Simulation summary

one Ti atom on free-standing pristine monolayer GaS, at its deepest site / r2SCAN+rVV10 (remark: a lower state that displaces an atom of the sheet isn't counted) / normal distance to the central plane of the 2D layer: 0.00 Å / atoms-in-molecules (AIM) charge on Ti: 1.04 e / Hirshfeld moment on Ti: 1.32 μ_B / M_tot: 2 μ_B / nearest-neighbour Ti–Ga distance: 2.47 Å / nearest-neighbour Ti–S distance: 2.64 Å
single Ti atom on suspended pristine graphene, 4% biaxial tension applied, in its adsorbed configuration / r2SCAN+rVV10 (remark: this method missed its lab check) / normal distance to the central plane of the 2D layer: 1.72 Å
single Cr atom on freestanding pristine monolayer 1T-ZrS2, at the energy maximum along the penetration reaction coordinate / r2SCAN+rVV10 / normal distance to the central plane of the 2D layer: 0.00 Å / atoms-in-molecules (AIM) charge on Cr: 0.90 e / nearest-neighbour Cr–S distance: 2.35 Å / nearest-neighbour Cr–Zr distance: 2.62 Å / deformation energy, E_def, of the 2D sheet: 3.59 eV
single Sn atom on freestanding pristine monolayer 1T-HfSe2, at the energy maximum along the penetration reaction coordinate / r2SCAN+rVV10 / normal distance to the central plane of the 2D layer: 0.15 Å / atoms-in-molecules (AIM) charge on Sn: 0.19 e / Hirshfeld moment on Sn: 0.00 μ_B / M_tot: 0 μ_B / nearest-neighbour Sn–Hf distance: 2.75 Å / deformation energy, E_def, of the 2D sheet: 4.14 eV